Computed values

Compound, Symmetry, Method, Volume [Å³ per atom]
Na5P3S10, #5, r2SCAN+rVV10, 23.4